Calculated properties

crystal; symmetry; case; method; remark; substitutional energy [eV]
A15 V3Sn; Pm-3n; As substitutional on Sn, 1 of 8 replaced; DFT (LDA); doubtful: it includes the strain energy of another functional's geometry; -1.85
monoclinic Ga7AlN5P3; Pm; As substitutional on N (site 1 of 5), 1 of 10 replaced; N12; doubtful: it includes the strain energy of another functional's geometry; 0.74
CoAlCl6; -; Rh substitutional on Co in a sheet, 1 of 4 replaced; DFT (LDA); doubtful: it includes the strain energy of another functional's geometry; -0.17
cubic BaFeO3; Pm-3m; Ta substitutional on Ba, 1 of 8 replaced; r²SCAN-L; doubtful: it includes the strain energy of another functional's geometry; 0.43
tetragonal NpOs2Si2; I4/mmm; Pt substitutional on Os, 1 of 10 replaced; DFT (r2SCAN); -; -1.12
15R-silicon carbide; -; Pt substitutional on Si (site 4 of 5), 1 of 35 replaced; PET-OMat-S+D3(BJ) (machine-learned potential); -; 5.06
Ni5InTe; P4/mmm; Se substituting for Te, 1 in 4; DFT-PBEsol; -; -0.09
trigonal TiPdTe4; P-3m1; Sn substitutional on Ti, 1 of 4 replaced; r²SCAN+SOC; doubtful: it includes the strain energy of another functional's geometry; 1.95
rhombohedral InAl6Sb7; R3m; Hg substitutional on In, 1 of 4 replaced; r²SCAN+D3(BJ)-ATM; -; 0.89
cubic Fe2Al3Si; Fd-3m; Tl substitutional on Al, 1 of 12 replaced; DFT-PBEsol; -; 2.12
orthorhombic copper zinc silicon selenide; -; Pb substitutional on Si, 1 of 4 replaced; DFT-PBEsol; -; 1.12
CdZn6O7; Imm2; Cu substituting for Zn (site 3 of 3), 1 in 12; DFT-PBEsol; -; 2.51
trigonal Y5As3; P-31m; Pb substitutional on As, 1 of 18 replaced; PET-OMAD-S (machine-learned potential); -; 1.84
Pd5SnSe; P4/mmm; Pb substituting for Sn, 1 in 4; SevenNet-0 (machine-learned potential); -; 0.87
Mg4Au3Ga; P4/mmm; Si substituting for Ga, 1 in 4; PET-OMAD-S (machine-learned potential); -; 0.51
orthorhombic ordered InP0.4As0.2Sb0.4; F222; Zn substitutional on In (next to 4 Sb), 1 of 15 replaced; AM05; doubtful: it includes the strain energy of another functional's geometry; 0.24
trigonal diplatinum silicide (Pt2Si); P31m; Sn substitutional on Pt (11-fold site), 1 of 18 replaced; rev-vdW-DF2; doubtful: it includes the strain energy of another functional's geometry; 1.99
monoclinic ordered GaTe0.5S0.5; Cm; Zn substitutional on Ga (site 1 of 6), 1 of 18 replaced; PET-OMat-S+D3(BJ) (machine-learned potential); -; 0.32
body-centered cubic molybdenum; -; substitutional Na dopant, 1 of 32 replaced; optB88-vdW; doubtful: it includes the strain energy of another functional's geometry; 2.66
γ-titanium aluminide; P4/mmm; Zr substitutional on Ti, 1 of 16 replaced; SOGGA; -; 0.04
wurtzite InAs; P63mc; Au substituting for In, 1 in 18; hybrid DFT (HSE06); doubtful: it includes the strain energy of another functional's geometry; 2.35
rhombohedral Sb2Se2Te; R3m; Cu substitutional on Sb (next to 3 Se and 3 Te), 1 of 14 replaced; DFT (r2SCAN); doubtful: it includes the strain energy of another functional's geometry; 0.93
rhombohedral BaNi2As2O8; R-3; Al substitutional on Ni, 1 of 8 replaced; DFT (r2SCAN); doubtful; -2.93
tetragonal MgBi2O6; P4_2/mnm; Nb substitutional on Bi, 1 of 8 replaced; r²SCAN+rVV10; -; -6.67
rhombohedral Sc4Rh2CoZn; R-3m; La substitutional on Sc (next to 1 Co, 4 Rh, 6 Sc and 3 Zn), 1 of 16 replaced; PET-OMat-S (machine-learned potential); -; 1.16
Ba2SrCaSe4; P2/m; S substituting for Se (next to 3 Ba, 2 Ca and 1 Sr), 1 in 24; hybrid DFT (HSE06); -; -0.03
monoclinic Zr2Ta4C5Si; Pm; Nb substitutional on Ta (6-fold site), 1 of 8 replaced; r²SCAN+SOC; doubtful: it includes the strain energy of another functional's geometry; 0.06
tetragonal VPt7Ge2; I4/mmm; Hf substitutional on vanadium, 1 of 5 replaced; DFT-PBEsol; -; -2.55
trigonal Hf2TiS2Se4; P-3m1; Nb substitutional on Hf, 1 of 8 replaced; rev-vdW-DF2; doubtful: it includes the strain energy of another functional's geometry; 1.63
rhombohedral V7Al; R-3m; Ge substitutional on Al, 1 of 4 replaced; vdW-DF3-opt1; doubtful: it includes the strain energy of another functional's geometry; -0.44
monoclinic arsenic triselenide (As2Se3); C2/m; vanadium substitutional on As (3-fold site), 1 of 12 replaced; hybrid DFT (HSE06); doubtful: it includes the strain energy of another functional's geometry; -1.97
cubic HfPd3; Pm-3m; Ti substitutional on Hf, 1 of 8 replaced; DFT (LDA); doubtful: it includes the strain energy of another functional's geometry; 0.87